When La3NSe3 in C2/m is calculated with r2SCAN+rVV10, the average volume of lanthanum atoms by Bader partitioning is 22.3 Å³, the average volume of nitrogen atoms by Bader partitioning is 16.2 Å³ and the average volume of selenium atoms by Bader partitioning is 35.8 Å³.
When CeY2PuO8 in Pmmm is calculated with r2SCAN+U, the Ce 5d orbital occupancy per atom is 1.4, the Ce 5d-band center vs. VBM (occupied states) is -3.04 eV, the Ce 4f orbital occupancy per atom is 0.8, the Ce 4f-band center vs. VBM (occupied states) is -1.43 eV, the Y 4d orbital occupancy per atom is 1.1 and the Y 4d-band center vs. VBM (occupied states) is -2.87 eV.
We ran DFT-r2SCAN on ScFe2Ge2 in Pbcm and found that its magnetization M is 0.00 μ_B/atom.
When C14H15IO4S in P-1 is calculated with r2SCAN+rVV10, the effective mass of electrons is 5.40 m0.
We ran DFT-r2SCAN on DyNiGa4 in Cmcm and found that its plasma frequency ω_p is 4.80 eV, its Fermi-surface rms average of v_F is 7.05 ×10⁵ m/s, its ρ·λ is 16.2 ×10⁻¹⁶ Ω m², its smallest intraband plasma frequency is 3.61 eV, its largest principal value of ω_p is 5.51 eV and its resistivity scaling figure of merit ρλ for the best axis is 13.0 ×10⁻¹⁶ Ω m².
When Li2LaAcF8 in I-4 is calculated with DFT-r2SCAN, the volume per atom is 14.2 A^3/atom.
We ran r2SCAN+rVV10 on C15H18N2O4S in P-1 and found that its effective mass of electrons is 8.60 m0.
When LaCeY2N4 in P2/m is calculated with DFT-r2SCAN, the density of states at the Fermi level is 0.40 per eV per atom.
When GeV2S4 in C2/m is calculated with DFT-r2SCAN, the magnetization M is 0.00 μ_B/atom.
We ran DFT-r2SCAN on MgPd6Au2 in C2/m and found that its real relative permittivity (n² − k²) at 633 nm is -10 and its optical dielectric constant (imaginary part, 633 nm) is 18.
We ran DFT-r2SCAN on Ba10LaBi9O30 in P-1 and found that its effective mass of electrons is 0.67 m0.
We ran DFT-r2SCAN on Ti8MoSb2 in Immm and found that its volume per atom is 17.9 A^3/atom.